Simulation summary

RPBE run on cubic indium monoantimonide in F-43m, in tension along [111], other stresses relaxed (remark: the same calculation in r2SCAN missed its lab check) finished: ideal tensile strength (first peak of the true stress) = 5.69 GPa
GGA-PBEsol run on GaAs in F-43m, under a constant hydrostatic pressure of 8 GPa, in tension along [100], other stresses relaxed, stress and strain counted from the hydrostatic state (remark: not checked against measurements; in r2SCAN an instability sets in before the peak) finished: ideal tensile strength (first peak of the true stress) = 21.4 GPa, engineering tensile strain at the peak stress = 25 %
r²SCAN run on cubic gallium monophosphide in F-43m, in tension along [100], other stresses relaxed (remark: this method missed its lab check) finished: ideal tensile strength (first peak of the true stress) = 28.3 GPa, ratio of the ideal strength to the Young's modulus = 0.269
GGA-PBEsol run on cubic boron nitride in F-43m, in tension along [100], other stresses relaxed (remark: the same calculation in r2SCAN missed its lab check; in r2SCAN an instability sets in before the peak) finished: ideal tensile strength (first peak of the true stress) = 188.1 GPa
RPBE run on AlN in P63mc, ordered alloy with Sb on 1 of 8 N sites, wurtzite structure, neutral Al8N7Sb cell of symmetry P3m1, in tension along [0001], other stresses relaxed (remark: not checked against measurements; earlier instabilities weren't tested; the crystal gives way abruptly) finished: ideal tensile strength (first peak of the true stress) = 18.4 GPa, engineering tensile strain at the peak stress = 9.1 %
r²SCAN run on tetragonal indium metal in I4/mmm, body-centred tetragonal structure, in tension along [100], other stresses relaxed (remark: this method missed its lab check; in r2SCAN the structure is unstable, or nearly so, even before it's strained; so low a stress is rough, and there may be a later peak; the functionals may not fail in the same way; earlier instabilities weren't tested; the crystal gives way abruptly) finished: ideal tensile strength (first peak of the true stress) = 0.30 GPa
r²SCAN run on interstitially O-doped Σ3 (111)[1-10] symmetric tilt GB in bcc W, one O atom per 0.17 nm² of boundary, pulled along its normal at 0 K with the lateral lattice held, 30-site bicrystal 4.5 Å across at its narrowest with boundaries 14 Å apart (remark: not checked against measurements; usually a few % past an instability) finished: ideal tensile strength (the highest normal stress) = 19.7 GPa
GGA-PBEsol run on MoSi2 in I4/mmm, C11b structure, in tension along [100], other stresses relaxed (remark: the same calculation in r2SCAN missed its lab check; in r2SCAN an instability sets in before the peak) finished: ideal tensile strength (first peak of the true stress) = 36.6 GPa
GGA-PBEsol run on cubic copper in Fm-3m, under a constant hydrostatic tension of 2 GPa, in tension along [111], other stresses relaxed, stress and strain counted from the hydrostatic state (remark: not checked against measurements; in r2SCAN an instability sets in before the peak) finished: ideal tensile strength (first peak of the true stress) = 23.7 GPa, engineering tensile strain at the peak stress = 22.5 %
r²SCAN run on C in Fd-3m, under a constant hydrostatic tension of 2 GPa, in tension along [111], other stresses relaxed, stress and strain counted from the hydrostatic state (remark: not checked against measurements) finished: ideal tensile strength (first peak of the true stress) = 84.5 GPa, engineering tensile strain at the peak stress = 12.5 %
r²SCAN run on Si substituting for Mo at the Σ5 (310)[001] symmetric tilt grain boundary in bcc Mo, one Si atom per 0.31 nm² of boundary, pulled along its normal at 0 K with the lateral lattice held, 52-site bicrystal 5.2 Å across at its narrowest with boundaries 13 Å apart (remark: not checked against measurements; usually a few % past an instability) finished: ideal tensile strength (the highest normal stress) = 29.6 GPa
r²SCAN run on a perfect crystal of CsCl-type IrAl, pulled normal to (111) at 0 K with the lateral lattice held and no shear, in its smallest cell, which allows no slip (remark: not checked against measurements) finished: ideal tensile strength (the highest normal stress) = 36.6 GPa
RPBE run on cubic elemental silicon in Fd-3m, in tension along [110], other stresses relaxed (remark: the same calculation in r2SCAN missed its lab check) finished: ideal tensile strength (first peak of the true stress) = 18.1 GPa
RPBE run on cubic cobalt disilicide in Fm-3m, fluorite-type structure, in tension along [210], other stresses relaxed (remark: the same calculation in r2SCAN missed its lab check; in r2SCAN an instability sets in before the peak) finished: ideal tensile strength (first peak of the true stress) = 27.6 GPa
RPBE run on hexagonal tantalum(III) nitride in P-6m2, WC-type structure, under a constant hydrostatic pressure of 4 GPa, in tension along [2-1-10], other stresses relaxed, stress and strain counted from the hydrostatic state (remark: not checked against measurements) finished: ideal tensile strength (first peak of the true stress) = 61.3 GPa, engineering tensile strain at the peak stress = 25 %
GGA-PBEsol run on hexagonal titanium in P6_3/mmc, in tension along [2-1-10], other stresses relaxed (remark: the same calculation in r2SCAN missed its lab check; in r2SCAN the structure is unstable, or nearly so, even before it's strained; sensitive to the electronic smearing; earlier instabilities weren't tested) finished: ideal tensile strength (first peak of the true stress) = 3.51 GPa
r²SCAN run on Ga2O3 in C2/m, β-gallia-type structure, axes b < c < a, β = 104°, in tension along [010], other stresses relaxed (remark: this method missed its lab check; in r2SCAN an instability sets in before the peak) finished: ideal tensile strength (first peak of the true stress) = 24.7 GPa, ratio of the ideal strength to the Young's modulus = 0.088
GGA-PBEsol run on cubic carborundum in F-43m, in tension along [111], other stresses relaxed (remark: the same calculation in r2SCAN missed its lab check) finished: ideal tensile strength (first peak of the true stress) = 48.1 GPa
r²SCAN run on cubic aluminium in Fm-3m, under a constant hydrostatic pressure of 4 GPa, in tension along [111], other stresses relaxed, stress and strain counted from the hydrostatic state (remark: not checked against measurements; in r2SCAN an instability sets in before the peak) finished: ideal tensile strength (first peak of the true stress) = 16.1 GPa, engineering tensile strain at the peak stress = 25 %
HSE06 on r2SCAN geometries run on gallium mononitride in P6_3mc, ordered alloy formed by replacing 1 out of every 4 Ga atoms with Sc, wurtzite structure, neutral Ga3ScN4 cell of symmetry P3m1, Sc fills whole (0001) planes, in tension along [0001], other stresses relaxed (remark: not checked against measurements; earlier instabilities weren't tested) finished: ideal tensile strength (estimated at r2SCAN's peak strain) = 30.9 GPa
RPBE run on cubic scandium trialuminide in Pm-3m, L12 structure, in tension along [100], other stresses relaxed (remark: the same calculation in r2SCAN missed its lab check; in r2SCAN an instability sets in before the peak) finished: ideal tensile strength (first peak of the true stress) = 16.2 GPa
GGA-PBEsol run on hexagonal elemental ruthenium in P6_3/mmc, in tension along [0001], other stresses relaxed (remark: the same calculation in r2SCAN missed its lab check; in r2SCAN an instability sets in before the peak) finished: ideal tensile strength (first peak of the true stress) = 54.9 GPa
GGA-PBEsol run on tetragonal tungsten silicide in I4/mmm, C11b structure, under a constant hydrostatic pressure of 8 GPa, in tension along [001], other stresses relaxed, stress and strain counted from the hydrostatic state (remark: not checked against measurements; in r2SCAN an instability sets in before the peak) finished: ideal tensile strength (first peak of the true stress) = 42.9 GPa, engineering tensile strain at the peak stress = 20 %
GGA-PBEsol run on RuSi in Pm-3m, in tension along [100], other stresses relaxed (remark: the same calculation in r2SCAN missed its lab check; in r2SCAN an instability sets in before the peak) finished: ideal tensile strength (first peak of the true stress) = 27.7 GPa